First-principles data

Formula	Symmetry	Case	Functional	Remark	Result
In2Mg2Se5	P-3m1	Se vacancy defect (v(Se)), site 1a at 0 0 0	HSE06	further charges may be stable	(+/2+) defect level above the top of the valence band 1.39 eV; (+/2+) defect level below the bottom of the conduction band 0.06 eV; (0/+) defect level above the top of the valence band 1.43 eV; (0/+) defect level below the bottom of the conduction band 0.01 eV
KErO2	R-3m	O vacancy	DD-RSH-CAM	further charges may be stable; 4f levels left out	(+/2+) defect level above the top of the valence band 3.77 eV; (+/2+) defect level below the bottom of the conduction band 3.57 eV; (0/+) defect level above the top of the valence band 5.36 eV; (0/+) defect level below the bottom of the conduction band 1.98 eV
Ca5SrS6	C2/m	S interstitial (S(i))	HSE06	-	(0/+) defect level above the top of the valence band 0.35 eV; (0/+) defect level below the bottom of the conduction band 3.08 eV
3C-SiC	F-43m	N–P defect pair (N(C)–P(Si))	HSE06	-	(0/2+) defect level above the top of the valence band 1.97 eV; (0/2+) defect level below the bottom of the conduction band 0.25 eV
Ca7LiGe3H3	Pnma	H vacancy defect (v(H)), site 4c at 0.25 0.25 0.04	DD-RSH-CAM	-	(0/+) defect level above the top of the valence band 0.57 eV; (0/+) defect level below the bottom of the conduction band 0.67 eV; (-/0) defect level above the top of the valence band 1.16 eV; (-/0) defect level below the bottom of the conduction band 0.08 eV
La4N2Se3	C2/c	Se vacancy defect (v(Se)), site 4e at 0 0.4 0.25	DD-RSH-CAM	further charges may be stable	(+/2+) defect level above the top of the valence band 1.88 eV; (+/2+) defect level below the bottom of the conduction band 0.72 eV; (0/+) defect level above the top of the valence band 2.57 eV; (0/+) defect level below the bottom of the conduction band 0.03 eV
bridgmanite (MgSiO3)	Pnma	P-on-Si substitution (P(Si))	HSE06	-	(-/+) defect level above the top of the valence band 5.58 eV; (-/+) defect level below the bottom of the conduction band 2.35 eV
alpha-NaFeO2-type HfSrN2	-	H at an interstitial site (H(i))	DD-RSH-CAM	-	(0/+) defect level above the top of the valence band 1.27 eV; (0/+) defect level below the bottom of the conduction band 0.00 eV
CuMg2AlSe4	I-42m	Cu on Mg's site	HSE06	-	(0/+) defect level above the top of the valence band 0.05 eV; (0/+) defect level below the bottom of the conduction band 2.67 eV; (-/0) defect level above the top of the valence band 0.76 eV; (-/0) defect level below the bottom of the conduction band 1.96 eV
β-Ga2O3	-	Li-on-Ga substitution (Li(Ga))	PBE0	-	(0/+) defect level above the top of the valence band 1.44 eV; (-/0) defect level above the top of the valence band 1.73 eV; (2-/-) defect level above the top of the valence band 2.00 eV
La2Se3O9	Pnma	C-on-O substitution (C(O)), site 8d at 0.06 0.66 0.76	HSE06	-	(2+/4+) defect level above the top of the valence band 1.31 eV; (2+/4+) defect level below the bottom of the conduction band 3.74 eV; (+/2+) defect level above the top of the valence band 1.70 eV; (+/2+) defect level below the bottom of the conduction band 3.35 eV; (0/+) defect level above the top of the valence band 2.24 eV; (0/+) defect level below the bottom of the conduction band 2.81 eV
wurtzite GaN	-	Ba-on-Ga substitution (Ba(Ga))	DD-RSH-CAM	further charges may be stable	(0/+) defect level above the top of the valence band 0.90 eV; (0/+) defect level below the bottom of the conduction band 2.73 eV; (-/0) defect level above the top of the valence band 1.77 eV; (-/0) defect level below the bottom of the conduction band 1.86 eV